Computed values

compound & case & functional & result \\
\hline
transition state for the gas-phase silylation reaction AlCl3 + SiH2Cl2 → Al(SiHCl2)Cl2 + HCl & on the singlet potential energy surface & ωB97X-D3(BJ) & H-Cl distance (forming bond) 1.47 Å; H-Cl Mayer bond order (forming bond) 0.53 \\
encounter complex in the gas-phase silyl-transfer reaction between InCl$_3$ and SiH$_2$Cl$_2$ yielding In(SiHCl$_2$)Cl$_2$ and HCl & S = 0 & ωB97X-D3(BJ) & H-Cl distance (bond that the reaction forms) 3.13 Å; H-Cl Mayer bond order (bond that the reaction forms) 0.00 \\
gas-phase reaction HfCl4 + HOSiH2OSiH2OH → Hf(OSiH2OSiH2OH)Cl3 + HCl & second reactant: a molecular model of a pair of neighbouring silanols; surface modeled: silica & ωB97X-D3(BJ) & H-Cl distance (new bond in the second product) 1.28 Å; H-Cl Mayer bond order (new bond in the second product) 0.99 \\
gas-phase reaction HCl + Si(O)(OSiH3)2 → SiCl(OH)(OSiH3)2 & second reactant: a molecular model of a silanone, which is an Si=O; surface modeled: silica & ωB97X-D3(BJ) & H-Cl distance (reacting bond in the first reactant) 1.28 Å; H-Cl Mayer bond order (reacting bond in the first reactant) 0.99 \\
transition state for the protolysis reaction WCl6 + (CH3)2NNH2 → W(CH3N(CH3)NH)Cl5 + HCl in the gas phase & on the singlet potential energy surface & ωB97X-D3(BJ) & H-Cl distance (forming bond) 1.87 Å; H-Cl Mayer bond order (forming bond) 0.26 \\
TS of the protolysis SiHCl$_3$(g) + HN(CH$_3$)$_2$(g) → SiHCl$_2$N(CH$_3$)$_2$(g) + HCl(g) & S = 0 pathway & ωB97X-D3(BJ) & H-Cl distance (forming bond) 1.71 Å; H-Cl Mayer bond order (forming bond) 0.47 \\
pre-reaction complex of the gas-phase protolysis AlCl3 + CH3OH → Al(CH3O)Cl2 + HCl & singlet state & ωB97X-D3(BJ) & H-Cl distance (bond that the reaction forms) 2.94 Å; H-Cl Mayer bond order (bond that the reaction forms) 0.00 \\
pre-reaction complex of the gas-phase protolysis PtCl2(CO)2 + HN(CH3)2 → Pt(N(CH3)2)Cl(CO)2 + HCl & singlet state & ωB97X-D3(BJ) & H-Cl distance (bond that the reaction forms) 2.98 Å; H-Cl Mayer bond order (bond that the reaction forms) 0.00 \\